Calculated properties

transition-state theory on HSE06-D3(BJ)//r²SCAN+rVV10 run on amorphous HfO₂ surface with an OH density of 6.7 nm⁻², reaction C11H19O2* + H2O → Hthd + OH* at a full inhibitor layer of 2,2,6,6-tetramethyl-3,5-heptanedione (enol) (bound by Hthd + OH* → C11H19O2* + H2O; 1.7 per nm²), 1.19 nm² periodic slab, gas held at 10 Pa (remark: r2SCAN+rVV10 missed its lab check on layers' densities and losses; crowded by its periodic images; one patch of a glass that a learned potential made) finished: Arrhenius activation energy of the reaction from the adsorbed state (250 °C) = 1.93 eV, log10 of the rate constant of the reaction from the adsorbed state in s⁻¹ (250 °C) = -5.4, log10 of the reverse rate constant in s⁻¹ (250 °C) = 12.4, log10 of the reaction probability per collision (250 °C) = -13.4